Computed values

Q: What does DFT (PBE) give for Ga3AlN2As2 (P3m1)?
A: The volume is 17.0 Å³/atom.